DFT results

* monoclinic HfVS2Se2 (Pm), ultrathin sheet, thickness of 2 layers: HSE06+D3(BJ) theoretical band gap 0.00 eV
* cubic diamond (carbon): vdW-DF-cx theoretical band gap 4.09 eV [observed: band gap = 5.5 eV (diamond, bulk)]
* MgNi4Ga3 (R-3m), (10-10) surface, 3.6 Å film: DFT-PBEsol theoretical band gap 0.00 eV
* KScSe2 (P-3m1): WC theoretical band gap 1.35 eV
* Rb2CaCl2I2 (I4/mmm), (100) surface, 8.0 Å film: DFT (r2SCAN) theoretical band gap 4.23 eV
* cubic Fr2NaInF6 (Fm-3m), (110) face, film 9.5 angstroms in thickness: DFT (r2SCAN) theoretical band gap 5.69 eV
* cubic PbF3 (Fm-3m): DFT (LDA) theoretical band gap 2.19 eV
* tetragonal Ba4CuZn (P4/mmm), (101) face, film 11.5 angstroms in thickness: hybrid DFT (HSE06) theoretical band gap 0.00 eV
* VSn2, (0001) film, about 7 Å thick, with Ge for the outermost Sn: DFT (r2SCAN) theoretical band gap 0.00 eV
* tetragonal Pd8In (I4/mmm), (110) face, film 17.6 angstroms in thickness: DFT (LDA) theoretical band gap 0.00 eV
* Cs2HOCl, film with its surfaces parallel to the (010) planes, ~9 Å thick, indexed on the ordered crystal's axes, outermost Cs replaced by K: DFT (LDA) theoretical band gap 3.08 eV
* tetragonal La2NiAl4Ge2 (I4/mmm), (100) face, film 8.5 angstroms in thickness: hybrid DFT (HSE06) theoretical band gap 0.00 eV
* monoclinic Ba3AuAg3 (C2/m), (100) face, film 11.2 angstroms in thickness: DFT (r2SCAN) theoretical band gap 0.00 eV
* trigonal Zn3S2Te (P3m1): HISS theoretical band gap 1.57 eV
* orthorhombic In2Al2NAs3 (Amm2): mBEEF theoretical band gap 0.00 eV
* tetragonal Ca6GaAl (I4/mmm), (100) face, film 7.9 angstroms in thickness: HISS theoretical band gap 0.00 eV